Computed values

The (110) surface of Sc3CP (space group Cmcm) (10.0 Å film) was studied in DFT (PBEsol), where its calculated E_g equals 0.00 eV. Within DFT (PBEsol), Sc5CO5 (space group C2/m) is found to have a calculated E_g of 0.00 eV.